formula; space group; functional; result
ordered Cs0.5Rb0.5CoCl3; C2/c; r2SCAN+U+rVV10; "magnitude of the Rb quadrupole coupling constant 6.24 MHz; highest nuclear quadrupole resonance frequency of rubidium 3.22 MHz; Co-site Vzz 1.74 ×10²¹ V/m²; η of the EFG at Co 0.50; magnitude of the Co quadrupole coupling constant 17.7 MHz; highest nuclear quadrupole resonance frequency of cobalt 3.69 MHz"
SrSO3; Pnma; r²SCAN; "magnitude of the S quadrupole coupling constant 34.2 MHz; highest nuclear quadrupole resonance frequency of sulfur 17.1 MHz"
In3SCl7; P3m1; r2SCAN+rVV10; "magnitude of the S quadrupole coupling constant 6.07 MHz; highest nuclear quadrupole resonance frequency of sulfur 3.03 MHz"
NaBi(SeO4)2; C2/m; r²SCAN; "magnitude of the Bi quadrupole coupling constant 49.2 MHz; highest nuclear quadrupole resonance frequency of bismuth 7.77 MHz; Se-site Vzz -6.94 ×10²¹ V/m²; η of the EFG at Se 0.20"
K3Ga2Sb2; Immm; r2SCAN+rVV10; "magnitude of the Sb quadrupole coupling constant 202 MHz; highest nuclear quadrupole resonance frequency of antimony 57.9 MHz"
TlPH2Se2; C2/m; r2SCAN+rVV10; "magnitude of the H quadrupole coupling constant 0.111 MHz; highest nuclear quadrupole resonance frequency of hydrogen 0.084 MHz"
Ti2NbZnN; P4/mmm; r²SCAN; "magnitude of the Nb quadrupole coupling constant 96.9 MHz; highest nuclear quadrupole resonance frequency of niobium 16.1 MHz; Zn-site Vzz 1.52 ×10²¹ V/m²; η of the EFG at Zn 0.00; magnitude of the Zn quadrupole coupling constant 4.50 MHz; highest nuclear quadrupole resonance frequency of zinc 1.35 MHz"
TiVCr; Imma; r²SCAN; "magnitude of the V quadrupole coupling constant 1.15 MHz; highest nuclear quadrupole resonance frequency of vanadium 0.236 MHz; Cr-site Vzz 2.19 ×10²¹ V/m²; η of the EFG at Cr 0.52; magnitude of the Cr quadrupole coupling constant 7.95 MHz; highest nuclear quadrupole resonance frequency of chromium 4.15 MHz"
La2MgBi5; Cmmm; r2SCAN+rVV10; "magnitude of the Mg quadrupole coupling constant 3.42 MHz; highest nuclear quadrupole resonance frequency of magnesium 0.913 MHz"
SrPtAl2; Cmcm; r²SCAN; "magnitude of the Al quadrupole coupling constant 11.5 MHz; highest nuclear quadrupole resonance frequency of aluminum 3.45 MHz"
LaRuSn; Pnma; r²SCAN; "magnitude of the Ru quadrupole coupling constant 174 MHz; highest nuclear quadrupole resonance frequency of ruthenium 50.8 MHz; Sn-site Vzz -9.24 ×10²¹ V/m²; η of the EFG at Sn 0.78"
SrCuInS3; P21/m; r²SCAN; "magnitude of the Cu quadrupole coupling constant 5.95 MHz; highest nuclear quadrupole resonance frequency of copper 3.28 MHz; In-site Vzz -6.97 ×10²¹ V/m²; η of the EFG at In 0.24; magnitude of the In quadrupole coupling constant 130 MHz; highest nuclear quadrupole resonance frequency of indium 21.6 MHz"
ordered Zr0.5Ti0.5In0.5Al0.5; P4mm; r²SCAN; "magnitude of the Ti quadrupole coupling constant 17.3 MHz; highest nuclear quadrupole resonance frequency of titanium 3.71 MHz; In-site Vzz -13.3 ×10²¹ V/m²; η of the EFG at In 0.00; magnitude of the In quadrupole coupling constant 248 MHz; highest nuclear quadrupole resonance frequency of indium 41.3 MHz"
SrCoAs2O7; P21/c; r2SCAN+U; "magnitude of the Co quadrupole coupling constant 85.7 MHz; highest nuclear quadrupole resonance frequency of cobalt 16.9 MHz"
SrCu2GeS4; P3221; r²SCAN; "magnitude of the Cu quadrupole coupling constant 12.0 MHz; highest nuclear quadrupole resonance frequency of copper 6.58 MHz; Ge-site Vzz -1.65 ×10²¹ V/m²; η of the EFG at Ge 0.71; magnitude of the Ge quadrupole coupling constant 7.83 MHz; highest nuclear quadrupole resonance frequency of germanium 1.25 MHz"
Ba3CrHf2O9; C2/m; r2SCAN+U; "magnitude of the Hf quadrupole coupling constant 388 MHz; highest nuclear quadrupole resonance frequency of hafnium 82.4 MHz"
NaSr2IrO6; P21/c; r²SCAN; "magnitude of the Sr quadrupole coupling constant 25.2 MHz; highest nuclear quadrupole resonance frequency of strontium 4.13 MHz"
ordered Ba0.5Ca0.5Cu; Amm2; r²SCAN; "magnitude of the Ca quadrupole coupling constant 2.20 MHz; highest nuclear quadrupole resonance frequency of calcium 0.460 MHz"
BaRuRhAs2; I-4m2; r²SCAN; "magnitude of the As quadrupole coupling constant 31.3 MHz; highest nuclear quadrupole resonance frequency of arsenic 17.9 MHz"
Ta2MoSe6; C2/m; r2SCAN+rVV10; "magnitude of the Mo quadrupole coupling constant 5.58 MHz; highest nuclear quadrupole resonance frequency of molybdenum 1.60 MHz"
C2H9Cl2NNiO4; P21; r2SCAN+U+rVV10; "magnitude of the Ni quadrupole coupling constant 12.9 MHz; highest nuclear quadrupole resonance frequency of nickel 6.45 MHz"
YCu2As2O4Se2; C2/m; r²SCAN; "magnitude of the O quadrupole coupling constant 5.04 MHz; highest nuclear quadrupole resonance frequency of oxygen 1.44 MHz; Se-site Vzz 3.81 ×10²¹ V/m²; η of the EFG at Se 0.94"
ordered Ba1.5Sr0.5Ge; Ibam; r²SCAN; "magnitude of the Ge quadrupole coupling constant 5.29 MHz; highest nuclear quadrupole resonance frequency of germanium 0.849 MHz"
Ca3Ni6RuB2; R-3m; r²SCAN; "magnitude of the Ru quadrupole coupling constant 157 MHz; highest nuclear quadrupole resonance frequency of ruthenium 47.1 MHz; B-site Vzz -0.43 ×10²¹ V/m²; η of the EFG at B 0.00; magnitude of the B quadrupole coupling constant 0.423 MHz; highest nuclear quadrupole resonance frequency of boron 0.211 MHz"